Computed values

With GGA-PBEsol, we obtain for TaV$_{4}$CN$_{4}$ [P3m1, trigonal] a C33 of 889.9 GPa, a C44 of 231.8 GPa, a Poisson's ratio (Voigt–Reuss–Hill average) of 0.218, a polycrystalline P-wave velocity of 8.860 km/s, a speed of sound (shear waves, polycrystal) of 5.318 km/s and a Debye temperature from elastic wave velocities of 842.7 K.
With HSE, we obtain for Sr6AlFeO2 [Fm-3m] (-1.5% uniaxial strain along [111]) (remark: doubtful: the run may have ended in a false, metastable or unconverged electronic or spin state) a total magnetic moment per atom of 0.1 μB/atom.